DFT results

Crystal & Space group & Case & Method & Remark & Result \\
\hline
the reaction SiCl2SiCl3* → SiCl3* + SiCl2* on Si-terminated Mo3Si(110) & - & - & harmonic transition-state theory on r2SCAN+rVV10//rev-vdW-DF2 & the same calculation in rev-vdW-DF2 missed its lab check on barriers & log10 of the forward rate constant in s⁻¹ (200 °C) 8.1; log10 of the forward rate constant in s⁻¹ (300 °C) 8.9; log10 of the forward rate constant in s⁻¹ (400 °C) 9.5; log10 of the backward rate constant in s⁻¹ (300 °C, per site at unit coverages) 3.7 \\
amorphous InGaO_x (In/Ga = 1/1) & - & O atom (bonded to 3 In and 1 Ga; 3.60 Å from the defect) at interstitial H (charge +1; as a hydroxyl; nearest metals In at 2.7 Å, In at 2.7 Å, Ga at 2.8 Å, In at 2.8 Å and In at 2.9 Å) & LAK on r2SCAN geometries & such values missed their lab check; a learned potential made the glass; includes a lasting rearrangement of the glass & quadrupole coupling C_Q of ¹⁷O 2.06 MHz \\
amorphous Al$_2$O$_3$ capacitor with Mo(110) electrodes and 6.2 excess O atoms per nm² & - & O atom (bonded to 2 Al at 1.70 to 1.85 Å and 1 Mg at 1.98 Å; bonded to the added Mg; 3.3 Å into the amorphous Al2O3 from the electrode's outer plane) at Mg on Al's site (2.5 Å into the amorphous Al2O3 from the electrode's outer plane) in a stack & r2SCAN ΔSCF & atoms' shifts narrowly missed their lab check; one small model of the interface; the stack has a lower, rebuilt form; the shift's zero is unsure by a few tenths of an eV & core-level O 1s binding-energy shift (relative to the mean line 3 to 5.5 Å from the metal in the amorphous Al2O3 without the defect) -1.42 eV \\
t-HfO$_2$ (110) slab in vacuum (P42/nmc, 6 cation layers) & - & indexed on a 3.6 × 3.6 × 5.2 Å cell, with 2 × (O replaced by 2 F) on each face per 26 Å² cell & r2SCAN+rVV10 & not checked against measurements; it may have no barrier to the lower form; only metastable & effective coordination number in cation layer 1 (counted from the surface, mean of both faces) 6.9; effective coordination number in cation layer 2 (counted from the surface, mean of both faces) 6.6; effective coordination number in cation layer 3 (counted from the surface, mean of both faces) 6.8 \\
aqueous [Fe(C6H4O2)(H2O)4] & - & octahedral, quintet, ligand bound by 2 phenolic O; ligand, in any protonation state: catecholate & B3LYP-D4/C-PCM with 12 explicit outer waters & - & mean bond length from Fe to the ligand's phenolic O 2.109 Å; mean bond length from Fe to water 2.200 Å; number of hydrogen bonds donated to the outer waters 8; number of hydrogen bonds accepted from the outer waters 5 \\
thermal atomic layer deposition of Ru on Ru(0001) from Ru(CH$_2$CHCHCH$_2$)(CO)$_3$ and HCOOH, with Ru(CH$_2$CHCHCH$_2$)(CO)$_3$ dosed first & - & doses: 10 Pa for 2 s then 100 Pa for 10 s, with 5 s purges & a mean-field microkinetic model on RPBE//rev-vdW-DF2 (worse than guessing on published processes) & this model missed its lab check; the precursor already loosens a ligand as it lands; the model has no sink for the precursor's carbon, so any that stays limits growth; no growth of Ru, with solid C favoured; that may be false, as this functional puts deposition too far uphill; not yet steady & net Ru growth per cycle (400 °C) 0.014 atoms/nm² \\
the gas-phase ion-pair formation e⁻ + BHI2 → BI2⁺ + H⁻ + e⁻ & - & - & ωB97M-V//ωB97X-D3(BJ) & not checked against measurements & thermochemical threshold energy at 0 K 10.36 eV \\
amorphous TiO$_2$ with 4.1 OH/nm² & - & reaction [C5H5N]H* + HfCl4 → [C5H5N]HfCl3* + HCl at a full inhibitor layer of pyridine (bound by pyridine + H* → C5H6N*; 1.4 per nm²), less one molecule per cell,, 1.46 nm² cell & rev-vdW-DF2//r2SCAN+rVV10 & not checked against measurements; one patch of a glass that a learned potential made & transition-state energy (relative to the separated reactants) 0.69 eV; activation barrier (from the adsorbed state) 2.73 eV; reaction energy (from the separated reactants to the separated products) 0.05 eV \\
clean (100)-oriented TiN surface & - & reaction Mo(PhEt)2 → Mo(PhEt)* + PhEt* (Mo(PhEt)2 = bis(ethylbenzene)molybdenum) at a full inhibitor layer of butanal (bound by butanal → C4H7O* + ½ H2; 5.6 per nm²), 1.78 nm² cell, gas at 10 Pa & transition-state theory on rev-vdW-DF2//r2SCAN+rVV10 & not checked against measurements; a structure isn't fully relaxed; a surface atom is drawn up, over an unknown barrier; from a constrained structure, not a true saddle; its electronic state is in doubt; the inhibitors move aside, over an unknown barrier; with estimated vibrations & log10 of the rate constant of the reaction from the adsorbed state in s⁻¹ (250 °C) -66.6 \\
amorphous-phase InGaZnO$_4$ & - & In atom (bonded to 6 O; 3.94 Å from the defect) at an O vacancy holding one H (charge +1; as H on metal; the missing O was bonded to 2 In and 2 Zn; nearest metals Zn at 1.9 Å, In at 2.0 Å, In at 2.4 Å, Zn at 2.5 Å and Zn at 3.8 Å) & DFT (r2SCAN) & not checked against measurements; a learned potential made the glass; without the cell's charged background, about 0.2 eV higher per unit of positive charge; with the core hole its sign may differ & initial-state In 1s binding-energy shift (relative to its element's mean in the defect-free film) 0.15 eV; initial-state In 1s binding-energy shift (relative to the same atom without the defect) 0.12 eV \\
amorphous InGaO_x (In/Ga = 2/1) & - & O vacancy (charge +1; the missing O was bonded to 4 In; nearest metals In at 1.9 Å, In at 2.1 Å, In at 2.3 Å, In at 2.5 Å and Ga at 3.4 Å) & hybrid DFT (HSE06) & not checked against measurements; a learned potential made the glass; it may ionize in a larger cell & energy relative to the mean of the two neighbouring charge states (positive if this form is never stable) 0.78 eV \\
Mo((CH3)3CN)2(N(CH3)2)2 adsorbed on Mo(110) precovered with 3.4 N(CH3)2 per nm² & - & 1.75 nm² cell & RPBE//rev-vdW-DF2 & a rough estimate, and no saddle & energy to press the molecule through the layer, relative to the gas 0.72 eV \\
initially bare Ge(100), with buckled dimers (p(2×2)), after adsorbing 6.3 F per nm² & - & reaction 1/2 F2(g) → F(surface), 1.28 nm² cell & HSE06//r2SCAN+rVV10 & r2SCAN+rVV10 missed its lab check on metals & mean reaction energy (from zero up to this coverage) -3.64 eV; mean reaction energy (from 4.7 per nm² up to this coverage) -3.57 eV \\
Nb(110) with a terrace F coverage of 7.3 nm⁻² & - & etch step *NbO + *F → NbOF(g) (the Nb is an adatom, and takes F from the terrace), 1.23 nm² cell & r2SCAN+rVV10 & not checked against measurements; the open-shell product is less sure & reaction energy (to the separated products) 4.93 eV; desorption energy of the gaseous product 4.78 eV; desorption energy of the gaseous product (from its lowest adsorbed form found) 5.14 eV \\
stack of MoSe2, WSe2 and WSe2 (bottom to top) in AbA BaB CbC stacking & - & sites lettered from the bottom, anions in capitals, strained to a common lattice & optB86b-vdW & not checked against measurements & lattice constant 3.295 Å; interlayer binding energy (per interface) 25.02 meV/Å²; electrostatic potential step (vacuum above minus below) 90.1 mV; out-of-plane 2D polarization (positive upward) 0.798 pC/m \\
YIrGe & Pnma & r2SCAN structure, axes b < a < c & r2SCAN + Boltzmann transport with a constant mean free path & not checked against measurements & transverse orbital magnetoresistance Δρ/ρ (averaged over three axes, with field times mean free path at 100 T nm) 0.57 %; transverse orbital magnetoresistance Δρ/ρ (averaged over three axes, with field times mean free path at 1000 T nm) 26 %; longitudinal orbital magnetoresistance Δρ/ρ (averaged over three axes, with field times mean free path at 100 T nm) 0.32 %; longitudinal orbital magnetoresistance Δρ/ρ (averaged over three axes, with field times mean free path at 1000 T nm) 12 % \\
HCHO/TaSi$_2$(10$\bar{1}$2) (Si-terminated) & - & - & detailed balance with unit sticking on rev-vdW-DF2 & this method missed its lab check on binding energies; the surface itself rearranges & log10 of the desorption rate constant in s⁻¹ (200 °C) -2.4; log10 of the desorption rate constant in s⁻¹ (300 °C) 1.0; log10 of the desorption rate constant in s⁻¹ (400 °C) 3.4 \\
amorphous InGaO_x (In/Ga = 3/1) & - & O atom (of a hydroxyl; neighbours Ga at 2.03 Å (which has 6 O), In at 2.29 Å (6 O), In at 2.32 Å (4 O); H at 0.966 Å; 0.97 Å from the defect) at interstitial H (charge -1; as a hydroxyl; nearest metals In at 2.6 Å, Ga at 2.6 Å, In at 2.8 Å, In at 2.8 Å and In at 3.1 Å) & LAK on r2SCAN geometries & such values missed their lab check; a learned potential made the glass; it may ionize in a larger cell; metals trap two of the electrons, and in HSE06 such forms are almost never as stable as charge +1; includes a lasting rearrangement of the glass & quadrupole coupling C_Q of ¹⁷O -7.15 MHz; field-gradient asymmetry η 0.21 \\
C substitutional at the Te site of freestanding single-layer GaTe & - & - & r2SCAN+rVV10 & not checked against measurements & formation energy when neutral (from graphite and solid Te) 3.94 eV \\
amorphous Si$_3$N$_4$ with 4.3 NH$_2$ and 4.3 NH per 100 Å² of surface & - & tetrakis(dimethylamido)hafnium adsorbed on a full inhibitor layer of trichloro(propyl)silane (bound by Si(nPr)Cl3 + H* → SiC3H7Cl2* + HCl; 2.6 per nm²), 1.16 nm² cell & ωB97M-V//r2SCAN+rVV10 & not checked against measurements; one patch of a glass that a learned potential made; the slab has a lower form & molecular adsorption energy (negative if bound) -0.93 eV \\
reaction of the OH⁻ anion with Ga(OH)$_2$(H$_2$O)–AsH$_2$ (model compound for GaAs) that cleaves the Ga–As linkage in water & - & no further explicit waters, etchant at 1 mol/L, hydrolysis & r2SCAN-D4/SMD//B3LYP-D4 & this method missed its lab check; in ωB97M-V/SMD it lies below a neighboring minimum, so is no barrier from that side; includes the metal's uptake of water; the metal may hold too few waters; with so few waters the separated reactants lie too high, so the etchant seems too reactive & Gibbs energy of the second transition state relative to the separated reactants (H transfer, 25 °C) -38.5 kJ/mol \\
Si-I & - & $\mathrm{N_{i}}$-$\mathrm{Se_{Si}}$ pair, charge +1, atom: N with 3 Si at 1.71 to 1.76 Å, part of the defect & PBEsol ΔSCF on r2SCAN geometries & such values missed their lab check; one k-point can split like atoms by about 0.3 eV & core-level N 1s binding-energy shift (relative to N on Si's site at charge -1) -0.13 eV \\
wurtzite Al$_{0.67}$Sc$_{0.33}$N doped with 16.7% B on the cation sites & - & (0001) film at 0% biaxial strain, one quasi-random Al24Sc16B8N48 cell & DFT-PBEsol & the same calculation in HSE06 missed its lab check & calculated band gap (counting any defect levels) 2.22 eV \\
Pd6 cluster adsorbed on clean GaN(10$\bar{1}$0) & - & lowest heaped or upright form & r2SCAN+rVV10 & - & shortest Pd-Pd distance within the cluster 2.53 Å; shortest distance to a surface N atom 2.14 Å; net Bader charge on the cluster -0.10 e; net Hirshfeld spin moment on the cluster 0.0 μB; adhesion energy against the free cluster frozen in this shape (positive if bound) 9.47 eV \\